Computed values

Calculations on the gas-phase protolysis SnCl4 + CH3C(O)OH → Sn(CH3C(O)O)Cl3 + HCl with PW6B95-D3(BJ)//ωB97X-D3(BJ) (remark: the same calculation in ωB97M-V missed its lab check on activation energies) yield a H(TS) − H(separated reactants) at 298 K on the singlet (S = 0) surface of 41.0 kJ/mol. With r²SCAN-D4//ωB97X-D3(BJ), we obtain for the gas-phase protolysis RuCl4 + H2O2 → Ru(OOH)Cl3 + HCl (remark: the same calculation in ωB97M-V missed its lab check on activation energies; a ground state's spin is unsure; spin-contaminated; part of the path wasn't followed, so the barrier may be higher) a H(TS) − H(separated reactants) at 298 K on the singlet (S = 0) surface of -12.3 kJ/mol. With ωB97M-V//ωB97X-D3(BJ), we obtain for the (EtCp)Rh(CO)2 + PH3 gas-phase protolysis to Rh(PH2)(CO)2 + EtCpH (EtCpH: 1-ethylcyclopentadiene) (remark: this method missed its lab check on activation energies; the saddle lies below the separated products) a H(TS) − H(separated reactants) at 298 K on the singlet (S = 0) surface of 98.9 kJ/mol. With PBE0-D3(BJ)//ωB97X-D3(BJ), we obtain for the gas-phase formation of BCl(CH3)2 and Al(CH3)2Cl from BCl2CH3 and Al(CH3)3 via ligand exchange (remark: not checked against measurements) a H(TS) − H(separated reactants) at 298 K on the singlet (S = 0) surface of -13.8 kJ/mol. With CCSD(T)//ωB97X-D3(BJ) (ωB97X-V for some structures), we obtain for the gas-phase oxidative addition Ru(C6H6) + PH3 → RuH(C6H6)(PH2) (remark: the same calculation in ωB97M-V missed its lab check on activation energies; its basis overbinds saddles with such heavy atoms, so the barrier is probably too low) a H(TS) − H(separated reactants) at 298 K on the singlet (S = 0) surface of -132.2 kJ/mol. Calculations on the gas-phase reaction RuOF4 + HCOOH → RuO(HCOO)F3 + HF with PBE0-D3(BJ)//ωB97X-D3(BJ) (ωB97X-V for some structures) (remark: the same calculation in ωB97M-V missed its lab check on activation energies; the saddle lies below the separated products) yield a H(TS) − H(separated reactants) at 298 K on the singlet (S = 0) surface of -22.9 kJ/mol. With ωB97M-V//ωB97X-D3(BJ), we obtain for the gas-phase protolysis RhCp(CO)2 + CH3CH2OH → Rh(CH3CH2O)(CO)2 + CpH (remark: this method missed its lab check on activation energies; the saddle lies below the separated products) a H(TS) − H(separated reactants) at 298 K on the singlet (S = 0) surface of 103.2 kJ/mol. Calculations on the gas-phase reaction WCl5 + cyclo[OSiH2OSiH2OSiH2OSiH2] → W(OSiH2OSiH2OSiH2OSiH2Cl)Cl4 (second reactant: a molecular model of a siloxane ring of four Si; surface modeled: silica) with PBE0-D3(BJ)//ωB97X-D3(BJ) (ωB97X-V for some structures) (remark: not checked against measurements; strong spin-orbit coupling is left out) yield a ΔH‡(298 K) relative to separated reactants on the doublet surface of 23.0 kJ/mol. Calculations on the gas-phase reaction Ru(OH)2Cl2 + H2O → Ru(OH)3Cl + HCl with PW6B95-D3(BJ)//ωB97X-D3(BJ) (remark: the same calculation in ωB97M-V missed its lab check on activation energies; the saddle lies below the separated products) yield a H(TS) − H(separated reactants) at 298 K on the singlet (S = 0) surface of -5.1 kJ/mol. With PBE0-D3(BJ)//ωB97X-D3(BJ), we obtain for the gas-phase protolysis MoH2Cp2 + H2O2 → MoH(OOH)Cp2 + H2 (remark: the same calculation in ωB97M-V missed its lab check on activation energies) a H(TS) − H(separated reactants) at 298 K on the singlet (S = 0) surface of 192.0 kJ/mol. With PBE0-D3(BJ)//ωB97X-D3(BJ), we obtain for the gas-phase oxidative addition Ir(acac)(CO)2 + PH3 → IrH(acac)(PH2)(CO)2 (acac: acetylacetonate) (remark: the same calculation in ωB97M-V missed its lab check on activation energies) a H(TS) − H(separated reactants) at 298 K on the singlet (S = 0) surface of 77.1 kJ/mol. Calculations on the gas-phase reaction Cu(Me-amd) + OH → Cu(CH3NC(CH2)NCH3) + H2O (Me-amd: N,N'-dimethylacetamidinate) with PW6B95-D3(BJ)//ωB97X-D3(BJ) (remark: the same calculation in ωB97M-V missed its lab check on activation energies) yield a ΔH‡(298 K) relative to separated reactants on the doublet surface of -72.1 kJ/mol. With ωB97M-V//ωB97X-D3(BJ), we obtain for the reaction of Co(tmeda)Cl2 with O in the gas phase to form Co(CH3N(CH2)CH2CH2N(CH3)CH3)Cl2 + OH (tmeda: tetramethylethylenediamine) (remark: this method missed its lab check on activation energies; a far lower saddle may exist) an enthalpy change from separated reactants to the quartet-path TS at 298 K of -50.3 kJ/mol. With ωB97M-V//ωB97X-D3(BJ), we obtain for the gas-phase ligand exchange NbH3Cp2 + SiH2Cl2 → NbH2Cp2Cl + SiH3Cl (remark: not checked against measurements; part of the path wasn't followed, so the barrier may be higher) a H(TS) − H(separated reactants) at 298 K on the singlet (S = 0) surface of 92.7 kJ/mol. With ωB97M-V//ωB97X-D3(BJ), we obtain for the silylation channel of the gas-phase SiF4 + SiH2Cl2 reaction leading to SiHCl2SiF3 + HF (remark: not checked against measurements) a H(TS) − H(separated reactants) at 298 K on the singlet (S = 0) surface of 303.8 kJ/mol. Calculations on the gas-phase reaction Al(CH3)3 + CH3SH → Al(CH3S)(CH3)2 + CH4 with ωB97M-V//ωB97X-D3(BJ) (remark: this method missed its lab check on activation energies) yield a H(TS) − H(separated reactants) at 298 K on the singlet (S = 0) surface of 17.6 kJ/mol.